First-principles data

When HgCa2Cd2MgO6 (Cm, #8) is calculated with PBEsol, the CBM effective mass is 0.27 m_0.
We ran PBEsol on Ti2BaSrO6 (P4/mmm, #123) (+1% isotropic strain within the (001) plane) and found that its CBM effective mass is 0.57 m_0.
When TiZrSn2O6 (P4/mmm, #123) is calculated with PBEsol (remark: doubtful), the CBM effective mass is 0.74 m_0.
When B3N2P (Imm2) (+1.6% uniaxial strain along [100], other dimensions held) is calculated with r2SCAN, the CBM effective mass is 0.34 m_0.
We ran PBE on HfZnMgSiO6 (R3, #146) and found that its CBM effective mass is 0.41 m_0.
We ran PBE on AlGaCu2O4 (P-3m1, #164) and found that its CBM effective mass is 0.53 m_0.
When PbSnHf2O6 (P4/mmm) is calculated with PBEsol (remark: doubtful), the CBM effective mass is 0.25 m_0.
When PdNa2C2 (P-3m1, #164) (2.5 GPa) is calculated with r2SCAN, the CBM effective mass is 0.22 m_0.
We ran WC on HfSiC2 (P3m1, #156) (+3% isotropic strain within the (0001) plane) (remark: doubtful) and found that its CBM effective mass is 0.58 m_0.
We ran LDA on Al2SeS (R3m, #160) and found that its CBM effective mass is 0.44 m_0.
We ran r2SCAN on ZnCdTe2 (P3m1, #156) and found that its CBM effective mass is 0.11 m_0.
We ran r2SCAN on W3MoO12 (P4/mmm) (remark: doubtful) and found that its CBM effective mass is 0.25 m_0.
When vanadium pentoxide (V2O5) (Cm, #8) is calculated with r2SCAN (remark: doubtful), the CBM effective mass is 4.31 m_0.
When GeSi2O6 (C2) (+3% biaxial strain in the (001) plane, other dimensions held) is calculated with PBE, the CBM effective mass is 0.57 m_0.
We ran PBE on HgSr2B2O6 (R-3m, #166) (-1% isotropic strain within the (0001) plane) and found that its CBM effective mass is 0.36 m_0.
We ran PBEsol on Cd4SSe3 (Cm, #8) (+1% uniaxial deformation along [010]) and found that its CBM effective mass is 0.07 m_0.
When WMo3S8 (P-6m2) (-0.75% uniaxial strain along [11-20]) is calculated with PBE+D3(BJ) (remark: doubtful), the CBM effective mass is 0.58 m_0.
We ran PBE on BeK4PAs (R3m, #160) (applied [1-100]–[0001] shear of +1.12%) and found that its CBM effective mass is 0.28 m_0.
When MoWSSe3 (Pmn21, #31) (+0.5% isotropic strain within the (010) plane) is calculated with PBE+D3(BJ) (remark: doubtful), the CBM effective mass is 0.55 m_0.
When La2Zr2O7 (Fd-3m) (+3% uniaxial strain along [001]) is calculated with PBE, the CBM effective mass is 0.97 m_0.
We ran PBEsol on AlSrGeH (P3m1, #156) and found that its CBM effective mass is 0.22 m_0.
We ran PBE+D3 on Al5In2P2As5 (R3m, #160) (remark: doubtful) and found that its CBM effective mass is 0.09 m_0.
When ScGaSi2O7 (C2, #5) is calculated with PBEsol, the CBM effective mass is 0.60 m_0.
We ran PBE on Li3GeC2 (Imm2, #44) and found that its CBM effective mass is 0.80 m_0.
When Hf2ZrBa3O9 (P4/mmm, #123) is calculated with WC, the CBM effective mass is 0.49 m_0.
We ran GLLB-SC on GeSiN2O (P21, #4) (+2.4% isotropic strain within the (001) plane) and found that its CBM effective mass is 0.43 m_0.
When a 2D form of molybdenum disulfide (MoS2) (uniaxial strain of +1.5% parallel to the shortest primitive vector) is calculated with PBEsol, the CBM effective mass is 0.43 m_0.
We ran LDA on CaH12O6Cl2 (P321) and found that its CBM effective mass is 0.44 m_0.
We ran r2SCAN on zinc silicon nitride (ZnSiN2) (R-3m, #166) (applied [0001]–[11-20] shear of +5.4%) and found that its CBM effective mass is 0.38 m_0.
We ran mBJ on GaAlIn2Se6 (P1, #1) (fixed In2AlGaS6 cell) and found that its CBM effective mass is 0.23 m_0.
We ran PBE+D3(BJ) on ScLuCl6 (R3, #146) (remark: doubtful) and found that its CBM effective mass is 4.44 m_0.
When BiCuPCl (Pmn21, #31) is calculated with PW91, the CBM effective mass is 0.31 m_0.